Task: estimate the r2SCAN+rVV10 with HSE06 band edges result for the cubic GaP(110)/CaFe2O4-type SrIn2O4(001) heterointerface.
Answer: hole barrier from the film into the substrate 1.72 eV and electron barrier from the substrate into the film 0.442 eV

Q: What does r2SCAN+rVV10 give for Fm-3m YSb(100) on Immm RbO(001)?
A: The shortest distance across the interface is 3.74 Å and the interface dipole potential step ΔV is 2.76 eV.

Task: estimate the HSE06 with r2SCAN's spin-orbit shift result for a CaFI/BiTeI van der Waals heterostructure.
Answer: computed energy gap of the bottom layer 1.17 eV and computed energy gap of the top layer 5.25 eV

Q: What does r2SCAN+rVV10 give for cubic CsPbBr3(100) on tetragonal Cu2HgSiTe4(001)?
A: The work of separation W_sep is 0.378 J/m2, the shortest distance across the interface is 2.48 Å and the interface dipole potential step ΔV is -0.0986 eV.